According to LDA, tetragonal CsKCl2 (P4/mmm, No. 123) (remark: doubtful: it includes the strain energy of another functional's geometry) has an energy of mixing from KCl and CsCl in the Fm-3m structure of 45.13 meV/atom.
At the MACE-MPA-0 (machine-learned potential) level, Cd replacing Cu (site 1 of 5) in monoclinic Cu7Zn (P2/m, No. 10) (1 in 28) shows a substitution energy of 0.67 eV.